Computed values

HfTiNb2Ge8 (space group C222); DFT (PBE); average distance from Hf to its 10 nearest neighbors: 2.863 angstrom